[PET-OMAD-S (machine-learned potential)] zinc silicon nitride (ZnSiN2) in R3m: min. optical phonon freq. at Γ (imag. as negative) = 173.0 cm⁻¹
[r2SCAN] Ag4Al in R-3m, (10-11) surface, 7.5 Å film: work function = 4.20 eV
[vdW-DF-cx] Fe5CoNi2 in Cmm2 (remark: doubtful: it includes the strain energy of another functional's geometry): E_form = 0.03 eV/atom
[PBEsol] Ga5AlN6 in Cm, neutral gallium-site vacancy (site 2 of 5), 36-atom cell: theoretical gap between the highest occupied and lowest unoccupied levels = 0.075 eV
[PBEsol] B3P2N in Cmc21, oxygen substituting for phosphorus, 1 in 16: lattice constant a = 8.882 Å, lattice parameter b = 5.177 Å, c-axis lattice parameter = 4.859 Å, average bond length at the dopant site (4 nearest neighbors) = 1.862 Å, relative change in volume per atom = -1.363 %
[HSE06@PBE] GeSiO4 in I41md, (110) facet, 6.5 Å film: ionisation energy = 9.84 eV
[PBEsol] Mo2GeSi3 in Amm2, (010) facet, 9.1 Å film: DOS within ~0.2 eV of EF = 0.478 states/eV per atom
[SevenNet-l3i5 (machine-learned potential)] Si3Ge2Sn in P3m1: atomic volume = 23.7 A^3/atom